Computed values

scandium monosilicide (#63), hop of a host Si atom into an adjacent Si vacancy, jump distance 3.67 Å, fractional displacement (0, 0, -1) / RPBE (remark: not checked against measurements; not relaxed in its magnetic state) / energy barrier: 3.15 eV
copper (#225), exchange of a solute Ta atom with a neighboring Cu vacancy, jump distance 2.53 Å, fractional displacement (0, 0.5, 0.5) / RPBE (remark: not checked against measurements; may depend on the cell's size) / energy barrier: 0.56 eV
ditantalum silicide (#140), hop of a host Si atom into an adjacent Si vacancy, jump distance 2.53 Å, fractional displacement (0, 0, 0.5) / r²SCAN (remark: not checked against measurements) / energy barrier: 1.41 eV
ruthenium (#194), exchange of a solute V atom with a neighboring Ru vacancy, jump distance 2.7 Å, fractional displacement (1, 1, 0) / GGA-PBEsol (remark: not checked against measurements) / energy barrier: 1.44 eV
zirconium monosilicide (#63), hop of a host Si atom into an adjacent Si vacancy, jump distance 3.76 Å, fractional displacement (0, 0, -1) / r²SCAN (remark: not checked against measurements) / energy barrier: 4.70 eV
aluminum (#225), exchange of a solute W atom with a neighboring Al vacancy, jump distance 2.83 Å, fractional displacement (0, 0.5, 0.5) / r²SCAN (remark: not checked against measurements) / energy barrier: 2.33 eV
tungsten (#229), exchange of a solute Ag atom with a neighboring W vacancy, jump distance 2.74 Å, fractional displacement (0.5, 0.5, 0.5) / r²SCAN (remark: not checked against measurements) / energy barrier: 0.72 eV
lanthanum disilicide (#141), hop of a host Si atom into an adjacent Si vacancy, jump distance 2.34 Å, fractional displacement (0, 0, -0.17) / RPBE (remark: not checked against measurements) / energy barrier: 0.45 eV
zirconium disilicide (#63), hop of a host Zr atom into an adjacent Zr vacancy, jump distance 3.67 Å, fractional displacement (0, 0, -1) / RPBE (remark: not checked against measurements) / energy barrier: 4.95 eV
tantalum (#229), exchange of a solute Ni atom with a neighboring Ta vacancy, jump distance 2.86 Å, fractional displacement (0.5, 0.5, 0.5) / r²SCAN (remark: not checked against measurements) / energy barrier: 0.97 eV
lithium aluminide (#227), hop of a host Al atom into an adjacent Al vacancy, jump distance 2.75 Å, fractional displacement (-0.25, 0.25, 0.25) / GGA-PBEsol (remark: not checked against measurements) / energy barrier: 0.72 eV
rhodium (#225), exchange of a solute V atom with a neighboring Rh vacancy, jump distance 2.69 Å, fractional displacement (0, 0.5, 0.5) / GGA-PBEsol (remark: not checked against measurements; not relaxed in its magnetic state) / energy barrier: 1.66 eV
niobium (#229), exchange of a solute Cr atom with a neighboring Nb vacancy, jump distance 2.86 Å, fractional displacement (0.5, 0.5, 0.5) / r²SCAN (remark: not checked against measurements) / energy barrier: 0.89 eV
gold (#225), exchange of a solute Sn atom with a neighboring Au vacancy, jump distance 2.92 Å, fractional displacement (0, 0.5, 0.5) / GGA-PBEsol (remark: not checked against measurements) / energy barrier: 0.47 eV
Ir (Fm-3m), jump of one solute Ga atom into a neighboring Ir vacancy, 2.72 Å jump with fractional vector 0, 0.5, 0.5 / r²SCAN (remark: not checked against measurements) / energy barrier: 0.34 eV
zirconium trialuminide (#221), hop of a host Al atom into an adjacent Al vacancy, jump distance 2.89 Å, fractional displacement (0.5, 0.5, 0) / GGA-PBEsol (remark: not checked against measurements) / energy barrier: 0.94 eV
Al2Ca (Fd-3m), jump of one host Al atom into a neighboring Al vacancy, 2.82 Å jump with fractional vector 0, 0.25, 0.25 / RPBE (remark: not checked against measurements) / energy barrier: 0.74 eV
Al3Li (#221), hop of a host Al atom into an adjacent Al vacancy, jump distance 2.83 Å, fractional displacement (0, 0.5, 0.5) / GGA-PBEsol (remark: not checked against measurements) / energy barrier: 0.64 eV
ruthenium monosilicide (#221), hop of a host Ru atom into an adjacent Ru vacancy, jump distance 2.91 Å, fractional displacement (1, 0, 0) / RPBE (remark: not checked against measurements) / energy barrier: 3.62 eV
Zr4Al3 (P6/mmm), jump of one host Zr atom into a neighboring Zr vacancy, 2.58 Å jump with fractional vector 0, 0, 0.48, from the 2e Zr site to an equivalent one / GGA-PBEsol (remark: not checked against measurements; not relaxed in its magnetic state) / energy barrier: 0.11 eV
WSi2 (I4/mmm), jump of one host Si atom into a neighboring Si vacancy, 2.58 Å jump with fractional vector 0, 0, 0.33 / GGA-PBEsol (remark: not checked against measurements) / energy barrier: 1.24 eV
silver (#225), exchange of a solute Re atom with a neighboring Ag vacancy, jump distance 2.9 Å, fractional displacement (0, 0.5, 0.5) / RPBE (remark: not checked against measurements; sensitive to the k-points; not relaxed in its magnetic state) / energy barrier: 0.88 eV
NiSi (Pnma), jump of one host Ni atom into a neighboring Ni vacancy, 2.69 Å jump with fractional vector -0.02, -0.5, -0.38 / GGA-PBEsol (remark: not checked against measurements) / energy barrier: 2.06 eV
molybdenum (#229), exchange of a solute Rh atom with a neighboring Mo vacancy, jump distance 2.73 Å, fractional displacement (0.5, 0.5, 0.5) / r²SCAN (remark: not checked against measurements) / energy barrier: 0.97 eV
AlOs (#221), hop of a host Os atom into an adjacent Os vacancy, jump distance 3 Å, fractional displacement (1, 0, 0) / GGA-PBEsol (remark: not checked against measurements) / energy barrier: 2.93 eV
AlCu (#12), hop of a host Cu atom into an adjacent Cu vacancy, 2.54 Å hop from Wyckoff site 2a to the Wyckoff 4i site of Cu with shortest bond 2.38 Å (to Al), jump vector (0.26, 0, 0.24) in fractional coordinates, cell angle β = 125° / GGA-PBEsol (remark: not checked against measurements) / energy barrier: 1.61 eV / energy barrier of the reverse jump: 1.47 eV
Al6Re (#63), hop of a host Al atom into an adjacent Al vacancy, Al(8g) → equivalent site, jump length 2.74 Å, fractional displacement (-0.36, 0, 0) / RPBE (remark: not checked against measurements) / energy barrier: 0.54 eV
lutetium monosilicide (#63), hop of a host Lu atom into an adjacent Lu vacancy, jump distance 3.43 Å, fractional displacement (0, -0.28, -0.5) / GGA-PBEsol (remark: not checked against measurements) / energy barrier: 2.98 eV
platinum silicide (#62), hop of a host Si atom into an adjacent Si vacancy, jump distance 3.41 Å, fractional displacement (-0.5, 0, 0.33) / RPBE (remark: not checked against measurements; the crystal distorts easily, so it may depend on the cell) / energy barrier: 1.51 eV
Al3Os2 (#139), hop of a host Al atom into an adjacent Al vacancy, diffusion step of 2.68 Å between crystallographically equivalent Al sites, Wyckoff position 4e, displacement -0.5, -0.5, 0.11 in lattice coordinates / GGA-PBEsol (remark: not checked against measurements) / energy barrier: 0.90 eV
dinickel silicide (#62), hop of a host Ni atom into an adjacent Ni vacancy, Ni(4c) → Ni(4c), d = 2.61 Å, jump vector (0.37, 0, 0.27) in units of a, b, c, nearest neighbor Si at 2.32 Å from the initial site and 2.29 Å from the final site / r²SCAN (remark: not checked against measurements) / energy barrier: 1.37 eV / energy barrier of the reverse jump: 1.36 eV
Al3Ni5 (#65), hop of a host Al atom into an adjacent Al vacancy, Al(4j) → equivalent Al site, jump distance 3.31 Å, fractional displacement (0.5, 0.06, 0), cell with a < b / r²SCAN (remark: not checked against measurements) / energy barrier: 2.79 eV